| Crystal | Functional | Remark | Segregation energy relative to the same defect in bulk NiSi (negative = favourable) [eV] |
|---|---|---|---|
| diffusion of the Ni self-interstitial along the (101) twin boundary in MnP-type NiSi | GGA-PBEsol | not checked against measurements | -1.53 |